Calculated properties

[DFT (PBEsol)] CaPdP in P-6m2: net spin moment = 0.00 μ_B/atom
[r2SCAN+rVV10] SrZn in Pnma: net spin moment = 0.00 μ_B/atom
[DFT (r2SCAN)] SrZnPH in P3m1: net spin moment = 0.00 μ_B/atom
[DFT (r2SCAN)] RaBe3O4 in P-62c: net spin moment = 0.00 μ_B/atom
[hybrid DFT (HSE06)] Si2As2Te in Imm2: net spin moment = 0.00 μ_B/atom
[DFT (r2SCAN)] molybdite (MoO3): net spin moment = 0.00 μ_B/atom
[DFT (r2SCAN)] S3O8 in P1: net spin moment = 0.00 μ_B/atom
[hybrid DFT (HSE06)] Sr2Y2P3H in R-3m: net spin moment = 0.00 μ_B/atom